Task: estimate the PBEsol result for the ZrNi4As2 (001) surface (space group P42/mnm) (9.3 Å film).
Answer: vacuum work function 4.6 eV

Task: estimate the PBE result for a (111) film of ScPt3 (about 9 Å thick, with La for the outermost Sc).
Answer: vacuum work function 3.1 eV

Q: What does PBE give for the Sr2CuO2Br2 (100) surface (space group I4/mmm) (6.0 Å film)?
A: The vacuum work function is 4.4 eV.

Q: What does r2SCAN+rVV10 give for the (100) surface of YCo2Ge2 (space group I4/mmm) (7.8 Å film)?
A: The vacuum work function is 4.3 eV.